formula & symmetry & functional & net moment [μB per atom] \\
\hline
SrCr2As2 & No. 139 & DFT (r2SCAN) & 0.0 \\
FePd6Al & Cmmm & DFT (r2SCAN) & 0.5 \\
Ra4ZrRu3O12 & No. 166 & DFT (r2SCAN) & 0.0 \\
Ba4YPu3O12 & No. 229 & DFT (r2SCAN) & 0.0 \\
FrAmSe2 & No. 166 & r²SCAN+rVV10 & 1.5 \\
Mn2Pd5Zn & No. 55 & DFT (r2SCAN) & 1.1 \\
ordered Cs1.5Na0.5USe3 & No. 12 & r²SCAN+rVV10 & 0.3 \\
V2MoAu & No. 123 & DFT (r2SCAN) & 0.0 \\
BaCrSbO6 & No. 149 & r²SCAN+U & 0.0 \\
TlCaCo2Br8 & No. 2 & r²SCAN+U+rVV10 & 0.0 \\
Rb3YNp2S6 & C2/m & r²SCAN+rVV10 & 0.7 \\
NaCuPO4 & No. 14 & r²SCAN+U & 0.0 \\